PBEsol run on Mn3LaSi2 (P6/mmm, No. 191) finished: formation energy per atom = -0.40 eV/atom